DFT results

Calculations on the rhombohedral Al2Ga2Ge4TeSe3 (0001) surface (space group R3m, no. 160) with band alignment (HSE06, as a correction to r²SCAN+rVV10) (remark: from the mean of two unlike faces) yield a limiting carrier injection barrier from rutile TiO2 (HSE06) of -3.61 eV, a HSE06 hole injection barrier from rutile TiO2 of -3.61 eV and a HSE06 electron injection barrier from rutile TiO2 at the most stable facet of 1.14 eV.